At the r2SCAN + spin-orbit coupling level, AsGaSSi (space group No. 156) shows a valence spin splitting of 0.00 meV, a conduction spin splitting of 1 meV and a conduction spin splitting coefficient α of 0.07 eV Å.
At the r2SCAN + spin-orbit coupling level, B2Cs3O6Y (space group No. 164) shows a valence spin splitting of 0.00 meV, a valence spin splitting coefficient α of 0.00 eV Å, a conduction spin splitting of 0.00 meV and a conduction spin splitting coefficient α of 0.00 eV Å.
According to r2SCAN + spin-orbit coupling, NaSrPaO4 (space group Imma) has a valence spin splitting of 0.00 meV, a valence spin splitting coefficient α of 0.00 eV Å, a conduction spin splitting of 0.00 meV and a conduction spin splitting coefficient α of 0.00 eV Å.
According to r2SCAN + spin-orbit coupling, As3LaZn3 (space group No. 40) has a valence spin splitting of 3 meV, a valence spin splitting coefficient α of 0.13 eV Å and a conduction spin splitting of 0.00 meV.
At the r2SCAN + spin-orbit coupling level, monoclinic Ge2In2O7 shows a valence spin splitting of 0.00 meV, a valence spin splitting coefficient α of 0.00 eV Å, a conduction spin splitting of 0.00 meV and a conduction spin splitting coefficient α of 0.00 eV Å.
According to r2SCAN + spin-orbit coupling, O12S3Y2 (space group No. 60) has a valence spin splitting of 0.00 meV, a valence spin splitting coefficient α of 0.00 eV Å, a conduction spin splitting of 0.00 meV and a conduction spin splitting coefficient α of 0.00 eV Å.
At the r2SCAN + spin-orbit coupling level, Li6O7Ti2 (space group No. 2) shows a valence spin splitting of 0.00 meV, a valence spin splitting coefficient α of 0.00 eV Å, a conduction spin splitting of 0.00 meV and a conduction spin splitting coefficient α of 0.00 eV Å.
At the r2SCAN + spin-orbit coupling level, BiTe3Y (space group No. 160) shows a valence spin splitting of 150 meV, a conduction spin splitting of 340 meV and a conduction spin splitting coefficient α of 3.6 eV Å.
According to r2SCAN + spin-orbit coupling, C2H7NaO4S2 (space group No. 33) has a valence spin splitting of 0.00 meV and a conduction spin splitting of 0.00 meV.
At the r2SCAN + spin-orbit coupling level, K2ReOCl5 (space group Pnma) shows a valence spin splitting of 0.00 meV, a valence spin splitting coefficient α of 0.00 eV Å, a conduction spin splitting of 0.00 meV and a conduction spin splitting coefficient α of 0.00 eV Å.
According to r2SCAN + spin-orbit coupling, SrBi4Ti4O15 (space group Cmc21) has a valence spin splitting of 9 meV, a conduction spin splitting of 53 meV and a conduction spin splitting coefficient α of 0.57 eV Å.
At the r2SCAN + spin-orbit coupling level, F3RbSn (space group No. 59) shows a valence spin splitting of 0.00 meV, a valence spin splitting coefficient α of 0.00 eV Å, a conduction spin splitting of 0.00 meV and a conduction spin splitting coefficient α of 0.00 eV Å.
According to r2SCAN + spin-orbit coupling, C11H8IN3O (space group P-1) has a valence spin splitting of 0.00 meV, a valence spin splitting coefficient α of 0.00 eV Å, a conduction spin splitting of 0.00 meV and a conduction spin splitting coefficient α of 0.00 eV Å.
At the r2SCAN + spin-orbit coupling level, F2Na2S2Sn (space group No. 12) shows a valence spin splitting of 0.00 meV, a valence spin splitting coefficient α of 0.00 eV Å, a conduction spin splitting of 0.00 meV and a conduction spin splitting coefficient α of 0.00 eV Å.
At the r2SCAN + spin-orbit coupling level, BaPd2SnS4 (space group C2) shows a valence spin splitting of 18 meV, a valence spin splitting coefficient α of 0.21 eV Å and a conduction spin splitting of 47 meV.
According to r2SCAN + spin-orbit coupling, B12H12Li2 (space group No. 14) has a valence spin splitting of 0.00 meV, a valence spin splitting coefficient α of 0.00 eV Å, a conduction spin splitting of 0.00 meV and a conduction spin splitting coefficient α of 0.00 eV Å.
At the r2SCAN + spin-orbit coupling level, LiInGa2F8 (space group P-3) shows a valence spin splitting of 0.00 meV, a valence spin splitting coefficient α of 0.00 eV Å, a conduction spin splitting of 0.00 meV and a conduction spin splitting coefficient α of 0.00 eV Å.
At the r2SCAN + spin-orbit coupling level, Pb2S8Sn3 (space group No. 12) shows a valence spin splitting of 0.00 meV, a valence spin splitting coefficient α of 0.00 eV Å, a conduction spin splitting of 0.00 meV and a conduction spin splitting coefficient α of 0.00 eV Å.
At the r2SCAN + spin-orbit coupling level, Si (space group No. 55) shows a valence spin splitting of 0.00 meV, a valence spin splitting coefficient α of 0.00 eV Å, a conduction spin splitting of 0.00 meV and a conduction spin splitting coefficient α of 0.00 eV Å.
At the r2SCAN + spin-orbit coupling level, Ca2KN4Tc (space group No. 31) shows a valence spin splitting of 1 meV and a conduction spin splitting of 0.00 meV.
According to r2SCAN + spin-orbit coupling, CdIn4O8Zn (space group No. 160) has a valence spin splitting of 0.00 meV and a conduction spin splitting of 0.00 meV.
According to r2SCAN + spin-orbit coupling, AcH6RuTl (space group No. 156) has a valence spin splitting of 44 meV and a conduction spin splitting of 29 meV.
At the r2SCAN + spin-orbit coupling level, CsGe (space group No. 142) shows a valence spin splitting of 0.00 meV, a valence spin splitting coefficient α of 0.00 eV Å, a conduction spin splitting of 0.00 meV and a conduction spin splitting coefficient α of 0.00 eV Å.
According to r2SCAN + spin-orbit coupling, C14H6Cl2F4N6 (space group No. 14) has a valence spin splitting of 0.00 meV, a valence spin splitting coefficient α of 0.00 eV Å, a conduction spin splitting of 0.00 meV and a conduction spin splitting coefficient α of 0.00 eV Å.
At the r2SCAN + spin-orbit coupling level, Na2HAt (space group P4/nmm) shows a valence spin splitting of 0.00 meV, a valence spin splitting coefficient α of 0.00 eV Å, a conduction spin splitting of 0.00 meV and a conduction spin splitting coefficient α of 0.00 eV Å.
According to r2SCAN + spin-orbit coupling, O3P4S6 (space group No. 11) has a valence spin splitting of 0.00 meV, a valence spin splitting coefficient α of 0.00 eV Å, a conduction spin splitting of 0.00 meV and a conduction spin splitting coefficient α of 0.00 eV Å.
At the r2SCAN + spin-orbit coupling level, AlBi2Cs2Li (space group No. 72) shows a valence spin splitting of 0.00 meV, a valence spin splitting coefficient α of 0.00 eV Å, a conduction spin splitting of 0.00 meV and a conduction spin splitting coefficient α of 0.00 eV Å.
According to r2SCAN + spin-orbit coupling, C10H11N3O2S (space group No. 9) has a valence spin splitting of 1 meV and a conduction spin splitting of 0.00 meV.
According to r2SCAN + spin-orbit coupling, AlF6In2Tl (space group No. 2) has a valence spin splitting of 0.00 meV, a valence spin splitting coefficient α of 0.00 eV Å, a conduction spin splitting of 0.00 meV and a conduction spin splitting coefficient α of 0.00 eV Å.
According to r2SCAN + spin-orbit coupling, MgTiRhAl (space group F-43m) has a valence spin splitting of 0.00 meV, a valence spin splitting coefficient α of 0.06 eV Å and a conduction spin splitting of 0.00 meV.
According to r2SCAN + spin-orbit coupling, La4N2STe2 (space group No. 12) has a valence spin splitting of 0.00 meV, a valence spin splitting coefficient α of 0.00 eV Å, a conduction spin splitting of 0.00 meV and a conduction spin splitting coefficient α of 0.00 eV Å.
According to r2SCAN + spin-orbit coupling, In2O3 (space group No. 12) has a valence spin splitting of 0.00 meV, a valence spin splitting coefficient α of 0.00 eV Å, a conduction spin splitting of 0.00 meV and a conduction spin splitting coefficient α of 0.00 eV Å.